Computed values

* tetragonal PdPtNi₂ (P4mm, #99): DFT-PBE Drude plasma energy (along c) 5.158 eV, resistivity times mean free path, ρλ (mean over directions) 6.792 10⁻¹⁶ Ω m², resistivity times mean free path, ρλ (in the basal plane) 6.098 10⁻¹⁶ Ω m², resistivity times mean free path, ρλ (along c) 8.793 10⁻¹⁶ Ω m²
* tetragonal AuNi (P4/mmm, #123): DFT-PBE Drude plasma energy (along c) 5.772 eV, resistivity times mean free path, ρλ (mean over directions) 6.905 10⁻¹⁶ Ω m², resistivity times mean free path, ρλ (in the basal plane) 7.050 10⁻¹⁶ Ω m², resistivity times mean free path, ρλ (along c) 6.632 10⁻¹⁶ Ω m², Poisson's ratio (Hill average) 0.413
* hexagonal Co₂CuAl (P6̄m2, #187): DFT-PBE Drude plasma energy (along c) 4.544 eV, resistivity times mean free path, ρλ (mean over directions) 10.42 10⁻¹⁶ Ω m², resistivity times mean free path, ρλ (in the basal plane) 10.25 10⁻¹⁶ Ω m², resistivity times mean free path, ρλ (along c) 10.78 10⁻¹⁶ Ω m²
* tetragonal PdCo₃ (P4/mmm, #123): DFT-PBEsol Drude plasma energy (along c) 6.076 eV, resistivity times mean free path, ρλ (mean over directions) 6.047 10⁻¹⁶ Ω m², resistivity times mean free path, ρλ (in the basal plane) 5.348 10⁻¹⁶ Ω m², resistivity times mean free path, ρλ (along c) 8.189 10⁻¹⁶ Ω m²